DFT results

When a (100) slab of NpAs2 (neptunium diarsenide) in P4/nmm (7.8 Å thick film) is calculated with DFT (LDA) (remark: doubtful: it includes the strain energy of another functional's geometry), the surface energy γ is 1.60 J/m^2.
When Cu_Pt in ZrPt2Ag in I4/mmm (substituted fraction x = 1/16) is calculated with DFT-PBEsol, the substitution energy is 1.35 eV.